- Ti3Pt2Si in P4/mmm: TM E_f -0.82 eV per atom
- TaWMo2Si8 in Pmmm, orthorhombic: GGA-PBEsol E_f -0.54 eV per atom
- W2IrNi in Pmm2, orthorhombic: DFT-LDA E_f -0.15 eV per atom
- BaNi2Ti2O7 in I4/mmm, tetragonal: r²SCAN (remark: not the ground state) E_f -2.59 eV per atom